{"formula": "RuCo₃Cu intermetallic", "sg": "R3m", "xc": "DFT-PBEsol", "remark": "without LO-TO splitting", "highest optical phonon frequency at Γ [cm^-1]": 290}
{"formula": "Mg₂HfGa₅ intermetallic", "sg": "I4/mmm", "xc": "PET-OMAD-S (machine-learned potential)", "remark": "without LO-TO splitting", "highest optical phonon frequency at Γ [cm^-1]": 317}
{"formula": "Ni₂CuAl₄ intermetallic", "sg": "R3m", "xc": "EAM (force field)", "remark": "doubtful: it relaxed to a cell whose proportions differ from the given one's by over 8%; without LO-TO splitting", "highest optical phonon frequency at Γ [cm^-1]": 295}
{"formula": "HfCoSi₂ (hafnium cobalt silicide)", "sg": "Cmcm", "xc": "PET-OMat-S (machine-learned potential)", "remark": "without LO-TO splitting", "highest optical phonon frequency at Γ [cm^-1]": 511}
{"formula": "MnFeAl₄ intermetallic", "sg": "P4/mmm", "xc": "DFT-PBEsol", "remark": "without LO-TO splitting", "highest optical phonon frequency at Γ [cm^-1]": 452}
{"formula": "BaAu₂InSn intermetallic", "sg": "P4/nmm", "xc": "DFT-PBEsol", "remark": "without LO-TO splitting", "highest optical phonon frequency at Γ [cm^-1]": 152}
{"formula": "AgBi₂F₈ (silver bismuth fluoride)", "sg": "C2/m", "xc": "DFT-r2SCAN", "remark": "without LO-TO splitting", "highest optical phonon frequency at Γ [cm^-1]": 387}
{"formula": "BaRuV2O8", "sg": "P-3m1", "xc": "DFT-PBEsol", "remark": "without LO-TO splitting", "highest optical phonon frequency at Γ [cm^-1]": 943}
{"formula": "K2Hg2AsSb", "sg": "P3m1", "xc": "PET-OMat-S (machine-learned potential)", "remark": "without LO-TO splitting", "highest optical phonon frequency at Γ [cm^-1]": 146}
{"formula": "SrNi₂Si (strontium nickel silicide)", "sg": "Pmmn", "xc": "PET-OMat-S (machine-learned potential)", "remark": "without LO-TO splitting", "highest optical phonon frequency at Γ [cm^-1]": 391}
{"formula": "Al₄GaN₂P₃", "sg": "I4̄m2", "xc": "MACE-MPA-0+D3(BJ) (machine-learned potential)", "remark": "without LO-TO splitting", "highest optical phonon frequency at Γ [cm^-1]": 544}
{"formula": "Pd3Ni3Ge2Si", "sg": "P-62m", "xc": "SevenNet-0 (machine-learned potential)", "remark": "doubtful: it relaxed to a cell whose proportions differ from the given one's by over 8%; without LO-TO splitting", "highest optical phonon frequency at Γ [cm^-1]": 287}
{"formula": "La2Pd2Au3", "sg": "C2/m", "xc": "PET-OMAD-S (machine-learned potential)", "remark": "without LO-TO splitting", "highest optical phonon frequency at Γ [cm^-1]": 172}
{"formula": "SrZn2Al2", "sg": "I4/mmm", "xc": "DFT-PBEsol", "remark": "without LO-TO splitting", "highest optical phonon frequency at Γ [cm^-1]": 255}
{"formula": "LaPdAg₂In₄ intermetallic", "sg": "R3̄m", "xc": "DFT-PBEsol", "remark": "without LO-TO splitting", "highest optical phonon frequency at Γ [cm^-1]": 156}
{"formula": "Ti₃Pt₂NiSi₃ (titanium platinum nickel silicide)", "sg": "P3m1", "xc": "PET-OMat-S (machine-learned potential)", "remark": "without LO-TO splitting", "highest optical phonon frequency at Γ [cm^-1]": 345}
{"formula": "InSbO₃", "sg": "R3m", "xc": "MACE-MPA-0 (machine-learned potential)", "remark": "without LO-TO splitting", "highest optical phonon frequency at Γ [cm^-1]": 632}
{"formula": "Sc₃NiAl₃Si₂ (scandium nickel aluminum silicide)", "sg": "P6̄2m", "xc": "DFT-PBEsol", "remark": "without LO-TO splitting", "highest optical phonon frequency at Γ [cm^-1]": 383}
{"formula": "Zn₂CuP₂O₈", "sg": "P1̄", "xc": "SevenNet-0 (machine-learned potential)", "remark": "without LO-TO splitting", "highest optical phonon frequency at Γ [cm^-1]": 1026}
{"formula": "Pd₅Te (palladium telluride)", "sg": "Cmmm", "xc": "DFT-PBEsol", "remark": "without LO-TO splitting", "highest optical phonon frequency at Γ [cm^-1]": 199}
{"formula": "HgZn2S3", "sg": "P21", "xc": "DFT-PBEsol", "remark": "doubtful: it relaxed to a cell whose proportions differ from the given one's by over 8%; without LO-TO splitting", "highest optical phonon frequency at Γ [cm^-1]": 329}
{"formula": "AlGa₂InIrCa", "sg": "Pmma", "xc": "SevenNet-l3i5 (machine-learned potential)", "remark": "without LO-TO splitting", "highest optical phonon frequency at Γ [cm^-1]": 405}
{"formula": "CaIr₂In₇ intermetallic", "sg": "I4/mmm", "xc": "DFT-PBEsol", "remark": "without LO-TO splitting", "highest optical phonon frequency at Γ [cm^-1]": 210}
{"formula": "Ge3Si6C", "sg": "R3m", "xc": "DFT-PBEsol", "remark": "without LO-TO splitting", "highest optical phonon frequency at Γ [cm^-1]": 720}